Simulation summary

When Na2BiPuO6 (R3) is calculated with DFT (r2SCAN), the nearest neighbours (Pu–O) is 2.00 Å, the nearest neighbours (Bi–O) is 2.28 Å and the nearest neighbours (Na–O) is 2.33 Å.
When Ra3CeSe7 (Imm2, orthorhombic) is calculated with r2SCAN+rVV10, the nearest neighbours (Se–Se) is 2.38 Å, the nearest neighbours (Ce–Se) is 2.92 Å and the nearest neighbours (Ra–Se) is 3.32 Å.
We ran r2SCAN+U+rVV10 on RbMnSeCl6 (P1, triclinic) and found that its nearest neighbours (Mn–Cl) is 2.24 Å, its nearest neighbours (Se–Cl) is 2.24 Å and its nearest neighbours (Rb–Cl) is 3.30 Å.
We ran DFT (r2SCAN) on Zr2PdZn16 (R3m, rhombohedral) and found that its nearest neighbours (Zn–Zn) is 2.47 Å, its nearest neighbours (Pd–Zn) is 2.61 Å, its nearest neighbours (Zr–Zn) is 2.95 Å and its nearest neighbours (Zr–Pd) is 3.03 Å.
We ran DFT (r2SCAN) on La2ZrPt3Ge4 (P-4m2, tetragonal) and found that its nearest neighbours (Pt–Ge) is 2.51 Å, its nearest neighbours (Zr–Ge) is 2.71 Å and its nearest neighbours (La–Pt) is 3.31 Å.
We ran r2SCAN+rVV10 on Ra4IrI4 (C2/m, monoclinic) and found that its nearest neighbours (Ra–Ir) is 3.03 Å and its nearest neighbours (Ra–I) is 3.57 Å.
We ran DFT (r2SCAN) on MgCd2TeO6 (P21/c, monoclinic) and found that its nearest neighbours (Te–O) is 1.93 Å, its nearest neighbours (Mg–O) is 2.07 Å and its nearest neighbours (Cd–O) is 2.25 Å.
We ran r2SCAN+rVV10 on MnPdSb6 (C2/m, monoclinic) and found that its nearest neighbours (Mn–Sb) is 2.67 Å and its nearest neighbours (Pd–Sb) is 2.68 Å.
When V2Ni3Ru3 (Pmmm, orthorhombic) is calculated with DFT (r2SCAN), the nearest neighbours (Ni–Ni) is 2.51 Å, the nearest neighbours (V–Ru) is 2.53 Å and the nearest neighbours (Ni–Ru) is 2.55 Å.
We ran r2SCAN+rVV10 on RbAg2PS4 (I-42m) and found that its nearest neighbours (P–S) is 2.05 Å, its nearest neighbours (Ag–S) is 2.60 Å and its nearest neighbours (Rb–S) is 3.22 Å.
We ran r2SCAN+rVV10 on Rb2IBr (R-3m) and found that its nearest neighbours (Rb–Br) is 3.45 Å and its nearest neighbours (Rb–I) is 3.62 Å.
We ran DFT (r2SCAN) on V3Ir2Pt (P4/mmm) and found that its nearest neighbours (V–Ir) is 2.65 Å and its nearest neighbours (Pt–Pt) is 2.73 Å.
We ran r2SCAN+rVV10 on MoSe4Cl (P-1) and found that its nearest neighbours (Se–Se) is 2.31 Å, its nearest neighbours (Mo–Se) is 2.54 Å and its nearest neighbours (Se–Cl) is 2.58 Å.
When Mn2Co2Ni2InGa (P-4m2, tetragonal) is calculated with DFT (r2SCAN), the nearest neighbours (Co–Ga) is 2.49 Å, the nearest neighbours (Mn–Co) is 2.49 Å, the nearest neighbours (Mn–Ni) is 2.49 Å and the nearest neighbours (Ni–In) is 2.60 Å.
We ran r2SCAN+rVV10 on YMnBr (P-3m1, trigonal) and found that its nearest neighbours (Mn–Mn) is 2.28 Å and its nearest neighbours (Y–Br) is 2.93 Å.
When GaCrF5 (C2/c, monoclinic) is calculated with r2SCAN+U, the nearest neighbours (Ga–F) is 1.87 Å and the nearest neighbours (Cr–F) is 1.94 Å.
We ran r2SCAN+rVV10 on C18H8B2N4S4 (P-1, triclinic) and found that its nearest neighbours (C–H) is 1.08 Å, its nearest neighbours (C–N) is 1.16 Å, its nearest neighbours (C–C) is 1.38 Å, its nearest neighbours (B–B) is 1.66 Å and its nearest neighbours (C–S) is 1.74 Å.
We ran r2SCAN+U on Fr2LiMoF6 (Fm-3m, cubic) and found that its nearest neighbours (Mo–F) is 2.09 Å, its nearest neighbours (Li–F) is 2.32 Å and its nearest neighbours (Fr–F) is 3.12 Å.
When Ag3Mg(AsO4)2 (P1) is calculated with DFT (r2SCAN), the nearest neighbours (As–O) is 1.66 Å, the nearest neighbours (Mg–O) is 1.99 Å and the nearest neighbours (Ag–O) is 2.15 Å.
When Ca2YTe3 (Immm, orthorhombic) is calculated with r2SCAN+rVV10, the nearest neighbours (Y–Te) is 3.10 Å and the nearest neighbours (Ca–Te) is 3.12 Å.
When CrFe3Rh12 (P4/mmm, tetragonal) is calculated with DFT (r2SCAN), the nearest neighbours (Fe–Rh) is 2.65 Å, the nearest neighbours (Cr–Rh) is 2.67 Å and the nearest neighbours (Rh–Rh) is 2.67 Å.
We ran DFT (r2SCAN) on Ba8Ag2Zn (C2/m, monoclinic) and found that its nearest neighbours (Ba–Ag) is 3.39 Å and its nearest neighbours (Ba–Zn) is 3.52 Å.
We ran DFT (r2SCAN) on Ni7AlSb2P2 (I4/mmm, tetragonal) and found that its nearest neighbours (Ni–P) is 2.18 Å, its nearest neighbours (Ni–Al) is 2.52 Å, its nearest neighbours (Ni–Ni) is 2.52 Å and its nearest neighbours (Ni–Sb) is 2.57 Å.
When La15MgIn4 (P4/mmm, tetragonal) is calculated with DFT (r2SCAN), the nearest neighbours (La–La) is 3.55 Å, the nearest neighbours (La–In) is 3.58 Å and the nearest neighbours (La–Mg) is 3.60 Å.